Computed values

When D022 tantalum trialuminide (r2SCAN-relaxed structure) is calculated with r2SCAN, the G/A (ballistic) across (001) is 0.134 ×10¹⁵ S/m², the G/A (ballistic) across (100) is 0.118 ×10¹⁵ S/m², the G/A (ballistic) across (110) is 0.115 ×10¹⁵ S/m², the G/A (ballistic) across (101) is 0.126 ×10¹⁵ S/m² and the G/A (ballistic) across (111) is 0.120 ×10¹⁵ S/m².